Computed values

When tin ditelluride (Fd-3m) is calculated with GGA-PBE, the electronic DOS in a window of about ±0.4 eV centered on the Fermi energy is 0.618 states/eV per atom.

We ran PET-OMAD-S+D3(BJ) (machine-learned potential) on TaInK4Cl12 (R-3m) (-3% isotropic strain within the (0001) plane) and found that its mean atomic volume is 24.7 Å3/atom.

We ran SCAN on an ultrathin sheet of ordered Sn0.5Ge0.5HfO3 (+1.5% equibiaxial in-plane strain) (remark: doubtful) and found that its electron affinity χ is 2.68 eV.

We ran GGA-PBE on ZrFe2SrO6 (R32) and found that its theoretical Eg^dir is 0.935 eV.